1. silicon-I, nearest-neighbor Au_{Si}–F_{i} pair, total spin moment of 2 μB in the 0 charge state and 1 μB in the -1 charge state: DD-r2SCAN (remark: it has rearranged away from the named sites; the spin is unsure; one vibration describes it poorly; such barriers missed their lab check, and real ones can be far lower) classical activation energy for electron capture at charge 0, from the CC diagram 0.07 eV, electron capture barrier from Marcus theory (initial charge state 0) 0.01 eV, Marcus barrier for valence-band hole capture by the -1 charge state 0.54 eV